Task: estimate the HSE06 result for TlNdS2 (space group R-3m, No. 166) (remark: 4f levels left out).
Answer: calculated band gap Eg 2.16 eV

Q: What does r2SCAN give for Mg2Zr2Ag (space group I4/mmm, No. 139)?
A: The average QTAIM atomic volume of Mg is 9.5 Å3, the average QTAIM atomic volume of Zr is 27.1 Å3 and the average QTAIM atomic volume of Ag is 31.7 Å3.

Task: estimate the r2SCAN result for Rb3IF8 (space group P63mc).
Answer: average QTAIM atomic volume of Rb 25.5 Å3, average QTAIM atomic volume of I 11.8 Å3 and average QTAIM atomic volume of F 16.1 Å3

Task: estimate the r2SCAN+rVV10 result for MnAt2 (space group P-3m1, No. 164).
Answer: me* 2.10 m0